Calculations on NaPd3 (I4/mmm) (+3% biaxial strain in the (001) plane, other dimensions held) with LDA yield a theoretical band-gap energy of 0.00 eV.
Calculations on scandium tantalate (Cmc21) (+3% biaxial strain in the (001) plane) with mBJ yield a theoretical band-gap energy of 4.15 eV.
Calculations on Cu2OSe (P-6m2) with r²SCAN yield a theoretical band-gap energy of 0.00 eV.
Calculations on α-beryllium chloride (+1% biaxial strain in the (100) plane) with HSE06 yield a theoretical band-gap energy of 7.94 eV.
Calculations on SiO2 (P3121) (+1.2% biaxial strain in the (0001) plane) with HSE06+D4 yield a theoretical band-gap energy of 7.77 eV. In experiments on unstrained SiO2 (hexagonal, P3121), the band gap is 8.9 eV (direct).
With GGA-PBEsol, we obtain for Ni3IrGeSi3 (Pm) (+1.5% biaxial strain in the (001) plane, other dimensions held) a theoretical band-gap energy of 0.00 eV.
With HSE06, we obtain for Ge3SSeTe (P3m1) (remark: doubtful: the step to a band edge, which was taken from another method's bands, may not hold here) a theoretical band-gap energy of 0.63 eV.
With optB86b-vdW, we obtain for InMnNi2 (Fm-3m) (-2.4% biaxial strain in the (001) plane) a theoretical band-gap energy of 0.00 eV.
With LDA (VWN), we obtain for SnVSe4 (P-3m1) (+3.6% shear strain between [1-100] and [0001]) a theoretical band-gap energy of 0.00 eV.
Calculations on a 2D slab of manganese(II) bromide (on the lattice of FeBr2) with GGA-PBE yield a theoretical band-gap energy of 1.04 eV.
With GW (G₀W₀@PBE), we obtain for CrSi2 (P6422) (-2.4% uniaxial strain along [0001]) a theoretical band-gap energy of 0.47 eV. Experimentally, unstrained CrSi2 (C40, P6222) has a band gap of 0.35 eV (single crystal).
With HSE06@PBE, we obtain for KAuO2 (Cmcm) a theoretical band-gap energy of 3.37 eV.
Calculations on AlGaIn2S5O (Cm) (-1.2% uniaxial strain along [010]) with r²SCAN yield a theoretical band-gap energy of 1.02 eV.
Calculations on NiPdSi2 (Pmm2) (-2.25% uniaxial strain along [001], other dimensions held) with GGA-PBEsol yield a theoretical band-gap energy of 0.00 eV.
Calculations on TaLi2PO6 (R-3) with r²SCANh yield a theoretical band-gap energy of 4.87 eV.
With HSE06, we obtain for Fe3RuN (C2) a theoretical band-gap energy of 0.00 eV.
With optB88-vdW, we obtain for PbP (P4/mmm) a theoretical band-gap energy of 0.00 eV.
With GGA-PBE, we obtain for YMnBi2 (I4/mmm) (+4.5% biaxial strain in the (100) plane) a theoretical band-gap energy of 0.00 eV.
With PBE0@PBE, we obtain for Mo3WTe8 (Pmm2) a theoretical band-gap energy of 1.79 eV.
Calculations on ZnSiSb2 (P4/mmm) with WC yield a theoretical band-gap energy of 0.00 eV.
With r²SCAN, we obtain for NiPtSi2 (Pmc21) (-1.5% biaxial strain in the (001) plane) a theoretical band-gap energy of 0.00 eV.
With LDA, we obtain for SbVSe4 (P-6m2) (+2% biaxial strain in the (0001) plane) a theoretical band-gap energy of 0.00 eV.
Calculations on In2Al2N3P (Pmm2) (+3% uniaxial strain along [100], other dimensions held) with LDA yield a theoretical band-gap energy of 0.00 eV.
With GGA-PBEsol, we obtain for Hf2Si2PI (P4mm) (+1% uniaxial strain along [001]) a theoretical band-gap energy of 0.00 eV.
Calculations on SnGe2O6 (C2) with revPBE+D3 yield a theoretical band-gap energy of 2.78 eV.
With LDA, we obtain for Zn3CdSe2Te2 (Pm) (at 0.5 GPa) a theoretical band-gap energy of 0.59 eV.
Calculations on SnSrRb2Br6 (P21/c) with r²SCANh yield a theoretical band-gap energy of 2.48 eV.
With GFN1-xTB (tight binding), we obtain for Si5Ge4Sn (R3m) (at 1 GPa) (remark: doubtful: so small a gap may close between the k-points) a theoretical band-gap energy of 0.02 eV.
Calculations on VPbO3 (P4mm) (spins alternating (100) planes) with GGA-PBEsol yield a theoretical band-gap energy of 0.00 eV.
Calculations on D022 tantalum trialuminide with BLYP yield a theoretical band-gap energy of 0.00 eV. In experiments on it, the band gap is 0 eV (metallic, no gap).
Calculations on W2NbCrN4 (P3m1) with r²SCAN+rVV10 yield a theoretical band-gap energy of 0.00 eV.
Calculations on VMoS2Te2 (P3m1) (+1.5% uniaxial strain along [1-100]) with PBE+D3(BJ) yield a theoretical band-gap energy of 0.00 eV.